## *HCN → *CN + *H on Ni<sub>2</sub>Al<sub>3</sub>(10-11) (Al-terminated)
rev-vdW-DF2 results
TS C···H distance (bond cleavage): 1.79 angstrom
magnitude of the imaginary vibrational wavenumber at the saddle point, slab kept rigid: 751 cm-1
net Bader charge of the adsorbate at the transition state: -2.74 e
change in forward activation energy on including zero-point energy: -0.16 eV

## reaction chd* → cyclo[CH2CHCHCHCHCH]* + H* on Rh(111) precovered with 1.3 hfac per nm², 1.57 nm² cell, chd: 1,3-cyclohexadiene, hfac: hexafluoroacetylacetonate
rev-vdW-DF2 results
TS C···H distance (bond cleavage): 1.47 angstrom
magnitude of the imaginary vibrational wavenumber at the saddle point, slab kept rigid: 833 cm-1
net Bader charge of the adsorbate at the transition state: 0.09 e
change in forward activation energy on including zero-point energy: -0.11 eV

## dissociation of adsorbed CH<sub>3</sub>OH into adsorbed CH<sub>2</sub>OH and H on Ir(211) with 1.6 preadsorbed Cp ligands per nm², surface cell area 1.82 nm²
rev-vdW-DF2 results
TS C···H distance (bond cleavage): 1.44 angstrom
magnitude of the imaginary vibrational wavenumber at the saddle point, slab kept rigid: 686 cm-1
net Bader charge of the adsorbate at the transition state: 0.02 e
change in forward activation energy on including zero-point energy: -0.14 eV